Calculated properties

With HSE, we obtain for GaSnO(BO₃) [Pnma, #62] a calculated VBM–CBM gap of 3.96 eV. With HSE, we obtain for Ca₃Ce₂TiP₆ [C2/m, #12] a calculated VBM–CBM gap of 0.60 eV. With HSE, we obtain for BaSrRhP [Amm2] a calculated VBM–CBM gap of 0.15 eV. With HSE, we obtain for ZrSiTe4 [Cmc21] a calculated VBM–CBM gap of 0.81 eV. With HSE, we obtain for BaEuAl₄O₈ [P-31m, #162] a calculated VBM–CBM gap of 2.21 eV. With GW (G0W0 from r²SCAN), we obtain for ordered MgSnAs₁.₅P₀.₅ [C2, #5] a calculated VBM–CBM gap of 1.67 eV. Calculations on C₁₂H₁₁N₃O₅ [P2₁, #4] with HSE yield a calculated VBM–CBM gap of 3.09 eV. With r²SCAN, we obtain for BaCaMgSn₂ [I-4m2, #119] a calculated VBM–CBM gap of 0.00 eV.